compound, space group, system, method, electron affinity [eV]
magnesium tin selenide (Mg3SnSe4), I-42m, "(100) face, 15.4 Å film", MS0, 5.43
Cu2CdSiSe3Te, Cm, "(010) surface, 8.2 Å film", PBEsol, 3.98